DFT results

V3PdCu (I4mm), (001) surface by DFT-r2SCAN (remark: on the Cu side of (001), next to Cu and V) -> energy of H2O's fragments side by side in r2SCAN -1.59 eV
Pb3GeO5 (P21) by DFT-HSE06 -> calculated least direct gap 3.31 eV
As8Te3 (R-3m) by r²SCAN+D4 -> bulk modulus 38 GPa
Bi2Sn3Te6 (R-3m), (0001) surface by the study of adsorption in HSE06+D4 (starting from r²SCAN's structures) (remark: at this coverage) -> adsorption energy of H by HSE06+D4 1.19 eV
V4C3 (Cmmm) by DFT-r2SCAN -> elongation of the equilibrium shape 1.21, flatness of the equilibrium shape 1.025, share of the equilibrium shape on its main form of face 69 %, mean surface energy of the equilibrium shape 1.96 J/m², formation energy of a 5 nm particle -0.401 eV per atom, sphericity of the equilibrium shape 0.81
rhombohedral CdTiO3, (01-12) surface by DFT-r2SCAN (remark: on (01−12), nearest to Cd and O) -> barrier to splitting gaseous H2 in r2SCAN 0.05 eV, barrier to splitting adsorbed H2 in r2SCAN 0.19 eV, transition-state energy for splitting H2 in r2SCAN 0.05 eV
NaLiS (P4/nmm), (001) surface by r²SCAN+rVV10 -> ionization potential 3.8 eV
Cs12BiHg12Sb11Se36 (Cm) by HSEsol -> volume 32 Å³/atom